Computed values

A neutral O vacancy (V_O) (site 2 of 2) in PtNiPb2O6 [R3, rhombohedral] (40-atom supercell) was studied in PBEsol+DMFT (remark: not the ground state), where its long-time d-shell moment in the paramagnet (maximum over sites) equals 1.828 μB and its largest instantaneous d-electron local moment equals 1.885 μB.
Within PET-OMat-S (machine-learned potential), LiTiCo4Si2 [P4/mmm, tetragonal] is found to have an average volume per atom of 11 Å³ per atom.
cobalt phosphosulfide [Pca21, orthorhombic] was studied in DFT-HSE06, where its calculated minimum direct energy gap equals 2.547 eV.
Within PBEsol+DMFT, Y2NiPdAs2 [Pmc21, orthorhombic] is found to have a long-time d-shell moment in the paramagnet (maximum over sites) of 0.043 μB, a largest instantaneous d-electron local moment of 0.963 μB and a quasiparticle mass enhancement of 1.053.
Within optPBE-vdW, a free-standing 2D crystal of lutetium oxybromide is found to have a calculated max. energy gap near EF of 3.813 eV and a calculated ε(lowest unoccupied) − ε(highest occupied) of 3.813 eV.
B-site C (C_B) in a sheet of boron monoselenide (sublattice concentration 1/32) was studied in r2SCAN+D3(BJ)-ATM, where its total spin magnetic moment of the cell equals 1 μB and its maximum local spin moment equals 0.238 μB.
the VMoP2 (10-10) surface [P-3m1, trigonal] (8.1 Å thick film) was studied in DFT-PBEsol, where its surface energy σ equals 1.9 J/m².
La-site Bi (Bi_La) in lanthanum orthoantimonate [C2/c, monoclinic] (sublattice concentration 1/8) was studied in DFT-HSE06, where its substitutional energy equals 6.5 eV.
NbNi5 [F-43m, cubic] was studied in optB88-vdW, where its D(E) averaged from about 0.4 eV below to about 0.4 eV above EF equals 0.941 states/eV per atom.
Cu4TiSiSe2Te4 [Cm, monoclinic] was studied in DFT-r2SCAN, where its mean Ti–neighbor distance (10 nearest neighbors) equals 3.308 angstrom and its mean Si–neighbor distance (10 nearest neighbors) equals 3.198 angstrom.
Zn-site In (In_Zn) in ordered Cd0.5Zn0.5Te [R3m, rhombohedral] (sublattice concentration 1/7) was studied in r2SCAN0 (remark: doubtful), where its total spin magnetic moment of the cell equals 1 μB.
Within PET-MAD-S 1.6 (machine-learned potential), GaAl2B2P5 [Imm2, orthorhombic] is found to have a transverse elastic wave velocity in the polycrystal of 4.988 km/s and an elastic Debye temperature θD of 643.9 K.
Within DFT-r2SCAN, Mn-site Cu (Cu_Mn) in Sc2MnGe2 [P4/mbm, tetragonal] (sublattice concentration 1/6) (remark: not the ground state) is found to have a substitutional energy of 0.3 eV.
A neutral S-on-Pt antisite defect (S_Pt) (site 2 of 4) in Pt4S4Se3Te [Pm, monoclinic] (24-site supercell, all Δμ = 0 relative to the elemental phases) was studied in r2SCAN+D3(BJ)-ATM (remark: doubtful: it includes the strain energy of another functional's geometry), where its formation energy E_f equals 2.6 eV.
the ZnVO3 (001) surface [Pnma, orthorhombic] (7.5 Å thick film) was studied in DFT-HSE06, where its ionization potential (IP) equals 6.2 eV.
Hf4CoZn [P4/mmm, tetragonal] was studied in r2SCAN+rVV10, where its net magnetization equals 0.1 μ_B/atom.